Simulation summary

PBEsol predicts that the band of the symmetric Hf-N stretch of N bonded to two C and Hf (mixed with the rock of CH3 bonded to N; symmetric N-C stretch of CH3 bonded to N; one mode per cell) at the reacting site after the step La-O-H* + Hf(NMe2)4 → La-O-Hf(NMe2)3* + HNMe2 (earlier: LaCp3 binds at O-H and loses Cp as CpH, then H2O replaces the grafted group's Cp with OH, releasing CpH (twice)) on α-cristobalite SiO2(101) with 4.9 single silanols per nm² (1.6 nm² cell) (remark: another conformer than in r2SCAN+rVV10; other bonds also changed, which the equation doesn't show; the product may have lower forms) has a mean bond distance of the stretching bonds of 2.038 Å.